YFeF6 (R-3)
functional: r²SCAN+U
nearest-neighbour Fe–F distance: 1.94 Å
nearest-neighbour Y–F distance: 2.18 Å

Ba5Sb2OS (P4/mmm, No. 123)
functional: r²SCAN+rVV10
DOS effective mass m_d* of the conduction band: 0.34 m0
effective density of states in the conduction band at 300 K: 5.1e+18 per cm³
energy offset of the second conduction band from the first: 0.34 eV
effective mass of holes: 0.36 m0
hole DOS mass m_dh: 0.85 m0
effective density of states at the valence band edge at 300 K: 2e+19 per cm³

Ag3Mg8Ba3 (Immm, No. 71)
functional: r2SCAN
N(E_F): 0.53 per eV per atom

YTcO4Br (C2/m)
functional: HSE06
calculated smallest valence-to-conduction band separation at the same k-point: 1.54 eV

Ni9Mg3C2P (P-3m1, No. 164)
functional: r2SCAN
reflectivity (450 nm): 39 %
reflectivity (550 nm): 50 %
reflectivity (633 nm): 57 %
reflectivity (650 nm): 57 %

Ca2YbSb2 (P-3m1)
functional: r²SCAN+rVV10 shifted to the HSE06 gap
calculated E_onset − E_g: 0.65 eV
threshold energy for direct absorption of 10 per micrometer: 1.81 eV
α_direct at λ = 589 nm: 15 per μm
ideal solar cell efficiency for a 0.5 μm thick absorber with direct absorption only: 15.3 %

AuNiLa3 (C2/m, No. 12)
functional: r2SCAN
avg. Bader charge (La): 0.98 e
avg. Bader charge (Ni): -1.25 e
avg. Bader charge (Au): -1.68 e

C16H15FN2Pd (C2/c)
functional: r2SCAN
electronic band gap at the r2SCAN level without SOC: 2.70 eV